{"compound": "Ba2CaCu2O6Zn (101) surface", "space_group": "#123", "system": "3.7-Å-thick slab", "method": "SevenNet-l3i5 (machine-learned potential)", "surface energy [J/m²]": 0.6}
{"compound": "Cs2ThCl6", "space_group": "Fm-3m", "system": "(111) surface, 6.2 Å film", "method": "r2SCAN+rVV10", "surface energy [J/m²]": 0.1}
{"compound": "Ag3ZnIn3", "space_group": "P63/mmc", "system": "(0001) surface, 8.9 Å film", "method": "r2SCAN+D3(BJ)-ATM", "surface energy [J/m²]": 0.9}
{"compound": "GaMgNi2 (110) surface", "space_group": "#123", "system": "8.3-Å-thick slab", "method": "MACE-MPA-0 (machine-learned potential)", "surface energy [J/m²]": 1.1}
{"compound": "MgNb2S4 (100) surface", "space_group": "#58", "system": "14.3-Å-thick slab", "method": "DFT-PBEsol", "surface energy [J/m²]": 1.7}
{"compound": "GeMoO2 (11-20) surface", "space_group": "#166", "system": "4.2-Å-thick slab", "method": "r2SCAN+rVV10", "surface energy [J/m²]": 1.5}
{"compound": "ClHOSr (11-20) surface", "space_group": "#186", "system": "4.1-Å-thick slab", "method": "DFT-HSE06", "surface energy [J/m²]": 0.4}
{"compound": "BiMg8 (110) surface", "space_group": "#139", "system": "13.7-Å-thick slab", "method": "DFT-HSE06", "remark": "doubtful: it includes the strain energy of another functional's geometry", "surface energy [J/m²]": 0.7}
{"compound": "HfZr2C3", "space_group": "I4/mmm", "system": "(001) surface, 13.9 Å film", "method": "r2SCAN+D3(BJ)+SOC", "surface energy [J/m²]": 2.0}
{"compound": "AuPd8 (100) surface", "space_group": "#139", "system": "8.3-Å-thick slab", "method": "PET-MAD-S 1.6 (machine-learned potential)", "surface energy [J/m²]": 1.8}
{"compound": "RhTi7 (100) surface", "space_group": "#71", "system": "6.1-Å-thick slab", "method": "vdW-DF2", "remark": "doubtful: it includes the strain energy of another functional's geometry", "surface energy [J/m²]": 1.8}
{"compound": "IrO4Ru (110) surface", "space_group": "#109", "system": "8.9-Å-thick slab", "method": "DFT-r2SCAN", "surface energy [J/m²]": 2.2}